Computed values

Hf_Zn defect near the interface between amorphous HfO2 and the amorphous InGaZn4O7 beneath it, layer: amorphous HfO2, distance from interface 1: 0.2 Å, bonded atoms: 4 O
functional: TASK
remark: one site in one model; shallow levels aren't counted
thermodynamically stable charge state for all Fermi levels in the gap of amorphous InGaZn4O7: 2 e